Formula  Space group  System  Theory  Remark  Result
GaAs  F$\bar{4}$3m, cubic  carbon on the arsenic sublattice at the As-core 90° Shockley partial dislocation, Burgers vector 1/6⟨112⟩, line along ⟨110⟩, glide plane (111), core structure: glide set, with the double-period reconstruction, one defect per 16.0 Å of line  dielectric-dependent r²SCAN hybrid on r²SCAN geometries  the same calculation in r2SCAN missed its lab check in Si; includes the potential of a charged line, which depends on the cell  binding energy to the dislocation in charge state -1 (positive = attractive) 0.87 eV
fluorite-type AuIn$_2$  -  after r2SCAN structural relaxation  HSE06 hybrid DFT  -  resistivity–mean free path product, constant-λ approximation 11.0 ×10⁻¹⁶ Ω m²
Ti at the Σ9 (114)[1-10] symmetric tilt grain boundary in fcc Cu  -  one solute atom per 1.08 nm²  r2SCAN meta-GGA  this method missed its lab check  min E$_{seg}$ vs. substitutional solute in bulk Cu (E$_{seg}$ < 0: segregation favored) -0.42 eV
2H-WS$_2$  -  W-site Cd  HSE06 hybrid DFT  -  zero-phonon line (ZPL) for hole capture at q = -2 1.11 eV; Franck-Condon shift d$_{FC}$ for capture of a hole by a center of charge -2 0.05 eV; emission maximum assuming radiative hole capture by a center of charge -2 1.06 eV; photoluminescence linewidth at 300 K for recombination of a valence-band hole with the defect in charge state -2 0.12 eV
gas-phase reaction YCp2Ph → YCp2 + Ph  -  -  PBE0-D3(BJ)  not checked against measurements  bond dissociation enthalpy at 298 K 330.5 kJ/mol; ΔrS(298 K, 1 bar) 175 J/(mol K)
gaseous InMe(OMe)2  -  name: dimethoxo(methyl)indium  r²SCAN-D4//ωB97X-D3(BJ)  not checked against measurements; an electronic state is unsure  IP_vert 8.69 eV
gas-phase reaction LaMe3 + NH3 → LaMe2(NH2) + CH4  -  -  ωB97M-V//PBE0-D3(BJ)  not checked against measurements; the reactants first form a complex; the barrier from the reactants' complex may be much higher  ΔH^‡ at 298 K for one step, referenced to isolated reactants -42.9 kJ/mol; one-step Gibbs activation energy at 298 K and 1 bar with respect to the free reactants 1 kJ/mol; one-step Gibbs activation energy at 500 K and 1 bar with respect to the free reactants 31 kJ/mol; one-step Gibbs activation energy at 700 K and 1 bar with respect to the free reactants 61 kJ/mol
CHCHC on Mo(110)  -  -  rev-vdW-DF2  this method missed its lab check  formation energy relative to CH$_4$(g) and H$_2$(g) 2.13 eV
H elimination from cyclo[CCHCHCHCHCH]* to give cyclo[CCCHCHCHCH]* + H* on the Si-terminated (112) face of tetragonal WSi$_2$  -  -  harmonic transition-state theory on r²SCAN+rVV10//rev-vdW-DF2  the same calculation in rev-vdW-DF2 missed its lab check on barriers  log10 k$_f$(200 °C) in s⁻¹ -3.5; log10 k$_f$(300 °C) in s⁻¹ -0.7; log10 k$_f$(400 °C) in s⁻¹ 1.2; log10 of the reverse rate coefficient in s⁻¹ per surface site at 300 °C, for unit coverages of the reacting species -0.2
amorphous mixed oxide of indium, gallium and zinc in the atomic proportions 3:1:1  -  In atom (bonded to 5 O at 2.06 to 2.38 Å), melt-quench model no. 1, without defects  HSE06 on r²SCAN geometries  such values missed their lab check, which had only other elements; a learned potential made the glass  ¹¹⁵In NMR quadrupolar coupling parameter C_Q 232 MHz
substitutional Al on the W site in amorphous W$_2$C  -  site-averaged  RPBE on r²SCAN geometries  not checked against measurements; a learned potential made the glass; only 1 site gave a value; sites were chosen for an easy hop of the host's atom  binding energy to a neighboring W vacancy (positive = attractive) -0.75 eV; migration energy for exchange with a neighbouring W vacancy 0.48 eV; vacancy-mechanism activation energy referenced to W self-diffusion, ΔE$_m$ − E$_b$ with E$_b$ positive for attraction 0.25 eV
gaseous CoOF⁺  -  quartet, cation of: fluorooxocobalt  ωB97M-V//ωB97X-D3(BJ)  a ground state's spin is unsure; spin-contaminated  E$_{el}$(S = 5/2) − E$_{el}$(S = 3/2) -0.01 eV
surface step CCCC(ads) → CCC(ads) + C(ads) on C54-phase TiSi$_2$(111) with Si termination  -  -  rev-vdW-DF2  this method missed its lab check; the surface itself rearranges  forward activation barrier from the adsorbed reactant 1.16 eV
amorphous mixed oxide of indium, gallium and zinc in the atomic proportions 1:3:2  -  Ga atom (bonded to 5 O; to 4 O without the defect; 3.84 Å from the defect) at an O vacancy holding one H (charge -1; as H on metal; the missing O was bonded to 1 In, 1 Ga and 1 Zn; nearest metals Zn at 1.8 Å, In at 2.3 Å, Ga at 2.8 Å, Zn at 3.2 Å and Ga at 3.5 Å)  r2SCAN meta-GGA  such values missed their lab check; a learned potential made the glass; metals trap two of the electrons, and in HSE06 such forms are almost never as stable as charge +1; includes a lasting rearrangement of the glass  gallium-71 quadrupolar coupling C_Q -15.1 MHz; EFG asymmetry parameter η 0.70
pristine Pt(111)  -  ordered monolayer of the thiol C11H24S (R-SH → RS* + ½ H2, R = undecyl), 4.28 × 10¹⁴ molecules/cm², 2 per cell  rev-vdW-DF2  this kind of calculation missed its lab check  monolayer thickness d between the uppermost atoms of the uncoated substrate and of the molecules, neglecting H 12.8 Å
bare Ru(0001) surface  -  reaction RuO4 → RuO3* + O* at a full inhibitor layer of 1,2,4-triazole (bound by triazole → C2H3N3*; 3.8 per nm²), 1.57 nm² supercell, gas pressure 10 Pa  transition-state theory on optB88-vdW//r²SCAN+rVV10  not checked against measurements; no saddle was found; the product can fall back, so it assumes a further step that takes 1 s; the products lie above the transition state; with estimated vibrations  log10 of the site-normalized net reaction rate in s⁻¹ at 150 °C, with competing channels neglected -5.8; log10 of the site-normalized net reaction rate in s⁻¹ at 250 °C, with competing channels neglected -4.7; log10 of the site-normalized net reaction rate in s⁻¹ at 350 °C, with competing channels neglected -4.0
β-Si$_3$N$_4$(0001) with 6.0 surface NH$_2$ and 6.0 surface NH species per square nanometre  -  reaction N-Hf(NH2)(NMe2)2* + NH3 → N-Hf(NH2)2(NMe2)* + HNMe2 (co-reactant's ligand exchange; following N-H* + Hf(NMe2)4 → N-Hf(NMe2)3* + HNMe2 and then N-Hf(NMe2)3* + NH3 → N-Hf(NH2)(NMe2)2* + HNMe2; the grafted Hf is bonded to one NH and one NH2 of the surface), A = 1.50 nm² per surface cell  transition-state theory on r²SCAN+rVV10  this method missed its lab check on barriers; the products lie above the transition state  lg(k/s⁻¹), adsorbed state → TS, at 300 °C 7.2; lg(k/s⁻¹), adsorbed state → TS, at 400 °C 8.1
gas-phase reaction InH2(OMe) → InH(OMe) + H  -  -  ωB97M(2)//PBE0-D3(BJ)  not checked against measurements  bond dissociation enthalpy at 298 K 293.2 kJ/mol
quartz (SiO$_2$)  P3$_2$21, trigonal  Si-site Y, most favourable atomic arrangement for each defect charge  HSE06 hybrid DFT  the supercell may bias an open shell's anisotropy; not checked against measurements  formation energy change ΔE$_{form}$ of the defect in charge state 0 for a -1.5% hydrostatic change in cell volume 65 meV; formation energy change ΔE$_{form}$ of the defect in charge state 0 for a +1.5% hydrostatic change in cell volume -60 meV; E$_{form}$(ε$_{biax}$ = -2%) − E$_{form}$(ε$_{biax}$ = 0), (001) plane, q = 0 203 meV; E$_{form}$(ε$_{biax}$ = +2%) − E$_{form}$(ε$_{biax}$ = 0), (001) plane, q = 0 -174 meV; formation enthalpy change of the defect in charge state 0 with uniaxial loading along [100] to -1% strain, preferred orientation -34 meV; formation enthalpy change of the defect in charge state 0 with uniaxial loading along [100] to +1% strain, preferred orientation -112 meV
pristine AlN(10$\bar{1}$0) after adsorption of 1.1 HBr/nm²  -  surface area of 0.93 nm² per cell  r²SCAN+rVV10  -  energy of the highest occupied electronic state in the slab's upper half, with the vacuum level at zero -6.23 eV; E$_{LUMO}$ − E$_{vac}$ for the upper half of the slab -2.94 eV
amorphous mixed oxide of indium, gallium and zinc in the atomic proportions 10:1:1  -  In atom (bonded to 5 O; to 6 O without the defect; 2.37 Å from the defect) at an O vacancy holding one H (charge -1; as H on metal; the missing O was bonded to 3 In; nearest metals In at 2.1 Å, In at 2.2 Å, In at 2.4 Å, Ga at 2.9 Å and In at 3.5 Å)  r2SCAN meta-GGA  such values missed their lab check, which had only other elements; a learned potential made the glass; it may ionize in a larger cell; metals trap two of the electrons, and in HSE06 such forms are almost never as stable as charge +1; includes a lasting rearrangement of the glass; the sign means little, as η is near 1  ¹¹⁵In NMR quadrupolar coupling parameter C_Q 179 MHz; EFG asymmetry parameter η 0.95
gas-phase reaction WF6 + SiH3NHSiH3 → W(N(SiH3)2)F5 + HF  -  second reactant: a molecular model of an imide bridge; surface modeled: silicon nitride  ωB97X-D3(BJ)  -  activation entropy at 298 K and 1 bar relative to the separated reactants on the singlet surface -192.3 J/(mol K); ΔZPVE from the separated reactants to the singlet TS 2.8 kJ/mol
SiGe (F-43m) with Sb replacing 3.12% of the Si atoms (7.3×10²⁰ cm⁻³)  -  neutral dopants arranged periodically in an ordered alloy, fixed undoped r2SCAN cell, without spin-orbit interaction  r2SCAN meta-GGA  the same calculation in HSE06 missed its lab check  E$_F$ − E$_V$ 0.986 eV; electron optical effective mass 0.375 m_e; bare plasma energy 1.64 eV
near-interface N dangling bond back-bonded to three Ga atoms in HfO$_2$/GaN(0001)  -  1.1 Å into the GaN from interface 2, the N face, (000-1), of GaN against HfO2, total charge 0, reaction: N• + H2 → N-H + H  LC-ωPBE  one path at one site in one model; the released atom ends up bonded, not free; may include a change elsewhere in the stack; not checked against measurements  relative energy of the transition state (zero: separated neutral dangling bond and H$_2$ gas molecule) 0.85 eV; energy of the final state with respect to the neutral dangling bond plus free H$_2$ -0.60 eV; ΔE(∞), reactants and products each at infinite separation -0.16 eV
NiAs-type NbS  P63/mmc  r2SCAN structure  HSE06 + Boltzmann transport with a constant mean free path  the same calculation in r2SCAN missed its lab check; the lattice has imaginary phonons at 295 K in one or more functionals  ordinary R$_H$ at 295 K (H ∥ a, low-field limit, negative if electron-like) -2.17 ×10⁻¹⁰ m³/C; low-field ordinary Hall coefficient R$_H$ at 295 K for B ∥ c -0.211 ×10⁻¹⁰ m³/C; 295 K ordinary Hall coeff. (low field, avg. over directions, − for electrons, + for holes) -1.52 ×10⁻¹⁰ m³/C
CHCHCO + O → CCHCO + OH reaction with all species adsorbed on Rh(111)  -  -  rev-vdW-DF2  this method missed its lab check  activation energy relative to the separately adsorbed reactants 1.35 eV
amorphous mixed oxide of indium, gallium and zinc in the atomic proportions 1:2:1  -  O atom (bonded to 1 In and 2 Ga; 3.38 Å from the defect) at interstitial H (charge +1; as a hydroxyl; nearest metals In at 2.5 Å, Ga at 2.5 Å, In at 2.6 Å, Ga at 3.0 Å and Ga at 3.0 Å)  r2SCAN meta-GGA  not checked against measurements; a learned potential made the glass; includes a lasting rearrangement of the glass; without the cell's charged background, about 0.2 eV higher per unit of positive charge; with the core hole its sign may differ  initial-state O 1s binding energy relative to the average for oxygen in the defect-free film -0.57 eV; O 1s binding energy shift without final-state effects, relative to the same atom in the absence of the defect -0.09 eV
low-density non-crystalline InGaZnO$_4$ (mass density 5.53 g/cm³)  -  O atom (bonded to 2 Ga and 1 Zn; 2.88 Å from the defect) at an O vacancy holding two H (charge 0; as two H on metals; the missing O was bonded to 1 In and 2 Ga; nearest metals Ga at 1.6 Å, In at 2.2 Å, Ga at 2.5 Å, Zn at 2.9 Å and Ga at 3.6 Å)  r2SCAN meta-GGA  such values missed their lab check; a learned potential made the glass  ¹⁷O quadrupolar coupling constant C_Q 4.82 MHz; EFG asymmetry parameter η 0.10
free-standing (011) slab of polar orthorhombic (Pca21) Hf$_{0.5}$Zr$_{0.5}$O$_2$ with 12 cation layers  -  polarization along c, alternating Hf and Zr planes, 1×2 supercell, 1 O²⁻ moved from the negative to the positive surface per 75 Å² cell  r²SCAN+rVV10  not checked against measurements  γ$_{surf}$ (mean of both faces) 1.9 J/m2; relative energy ΔE referenced to monoclinic P21/c bulk 406.5 meV per cation; parent-crystal ΔE vs. bulk monoclinic (P21/c) 38.7 meV per cation; ΔE$_{vac}$ (P+ surface minus P− surface) -0.01 eV
gas-phase dissociation Si(O)HMe → SiHMe + O  -  -  r²SCAN-D4//ωB97X-D3(BJ)  not checked against measurements  0 K bond dissociation energy 6.63 eV
Ca$_3$Pd$_2$  R$\bar{3}$, rhombohedral  after r2SCAN structural relaxation  PBEsol + Boltzmann transport with a constant mean free path  not checked against measurements  orbital contribution to the transverse MR ratio (3-axis avg., B·λ = 100 T·nm) 3.7 %; orbital contribution to the transverse MR ratio (3-axis avg., B·λ = 1000 T·nm) 93 %; orbital magnetoresistance with field parallel to current (average of three axes, B times mean free path = 100 T nm) 2.2 %; orbital magnetoresistance with field parallel to current (average of three axes, B times mean free path = 1000 T nm) 44 %
bare RuAl(110)  -  C atom (bonded to O and Co; one of 3 alike) of intact adsorbed dicobalt hexacarbonyl tert-butylacetylene, coverage 1.00 per nm²  r²SCAN ΔSCF on r²SCAN+rVV10 geometries  its lab check passed, but had no case like this; at best metastable, as a reacted form is lower  binding energy E$_b$ of the carbon 1s level with respect to the Fermi energy after calibration to one experimental line 286.37 eV